DFT results

BiAs3O6 (P212121) by r2SCAN meta-GGA => net magnetization 0.00 μ_B/atom
nickel aluminum silicide Ni9Al6Si10 (R-3m) by r2SCAN meta-GGA => net magnetization 0.00 μ_B/atom
LiNbSiO5 (P2_1/c) by r2SCAN meta-GGA => shear modulus μ 57 GPa, elastic modulus (E) 147 GPa
BaMn2Bi2 (P-3m1), (10-11) surface by r²SCAN+rVV10 => specific surface energy 0.76 J/m^2
bismuth magnesium sulfide Bi4MgS7 (P-3m1) by r²SCAN+rVV10 => shear modulus μ 22 GPa, elastic modulus (E) 56 GPa
cesium silver platinum telluride Cs2Ag2PtTe3 (P2_1/m) by r2SCAN meta-GGA => compression modulus 24 GPa
calcium tungsten oxide Ca3WO6 (R-3) by r2SCAN meta-GGA => shear modulus μ 53 GPa, elastic modulus (E) 138 GPa
Y2TeSe2 (R-3m) by r2SCAN meta-GGA => crystallographic density Dx 4.83 g/cm^3, cohesive energy 5.07 eV per atom
calcium tin fluoride CaSn2F9 (P1) by r2SCAN meta-GGA => net magnetization 0.00 μ_B/atom
rubidium erbium zinc selenide RbErZnSe3 (Cmcm) by r²SCAN+rVV10 => volume 27.6 Å³ per atom
CsWS3 (Immm) by r²SCAN+rVV10 => heat of formation -1.00 eV per atom
zirconium nickel arsenide Zr7Ni2As8 (Pm), (100) facet, spin-unpolarized by r2SCAN meta-GGA => specific surface energy 1.16 J/m^2
yttrium copper iodide YCu3I6 (P-31c) by r²SCAN+U ΔSCF, scaled to measurement => estimated energy of the first Ce³⁺ 4f–5d absorption band 2.84 eV
PbCd15Ga16O16N16 (P1) by HSE06 hybrid DFT => net magnetization 0.00 μ_B/atom
LiBaLaWO6 (P2_1) by HSE06 hybrid DFT => volume 13.3 Å³ per atom
magnesium rhodium silver antimonide Mg2RhAgSb2 (P-4m2), (001) facet by RPBE => H adsorption energy (RPBE) 0.16 eV
Li3In17N18 (Cm), (130) surface by r2SCAN meta-GGA => specific surface energy 1.36 J/m^2
hafnium antimonide HfSb (Cmcm) by r2SCAN meta-GGA => calculated energy band gap 0.00 eV
BaIn2Al4Se8 (P422) by r²SCAN+rVV10 => calculated minimum direct band gap 0.34 eV
Ca7BeMn8Te8O48 (10-10) surface (P3) by r²SCAN+U (remark: may be polar) => specific surface energy 1.33 J/m^2
Na2Ho2SnGe3Te8 (Pm) by r²SCAN+rVV10 => crystallographic density Dx 5.94 g/cm^3, energy relative to competing phases 27 meV atom⁻¹
scheelite ZrGeO4 by r2SCAN meta-GGA => optical dielectric constant 4.53, frequency of the softest optical mode at the Brillouin-zone center 169 cm^-1, highest optical phonon frequency for q → 0 including the nonanalytic term 833 cm^-1
intermetallic Zr5PdSn3 (P6_3/mcm) by r2SCAN meta-GGA => compression modulus 119 GPa
KWO3 (P63/mmc) by r²SCAN+rVV10 => heat of formation -2.32 eV per atom